Computed values

## tetragonal Cr₂Mn₃Al (space group #123), -0.75% biaxial strain in the (100) plane
TM results
DOS near E_F (about ±0.2 eV): 0.565 states/eV per atom
mean biaxial stress (tension positive): -4.830 GPa

## monoclinic Co₃PdNi₄ (space group #12), +1% biaxial strain in the (100) plane
r2SCAN meta-GGA results
DOS near E_F (about ±0.2 eV): 0.910 states/eV per atom
spin polarization ratio near the Fermi energy: -71.41 %
maximum local spin moment: 1.958 μB

## trigonal MnIr₃Al₂ (space group #164)
DFT (PBEsol) results
DOS near E_F (about ±0.2 eV): 0.362 states/eV per atom
spin polarization ratio near the Fermi energy: 86.66 %
Hill shear modulus: 120.7 GPa
aggregate Young's modulus Y (VRH): 312.0 GPa
elastic stiffness constant C11: 432.8 GPa
elastic stiffness constant C12: 176.6 GPa

## hcp Ru (space group P63/mmc)
WC results
DOS near E_F (about ±0.2 eV): 0.765 states/eV per atom
mean Fermi velocity ⟨v_F⟩: 6.999 10⁵ m/s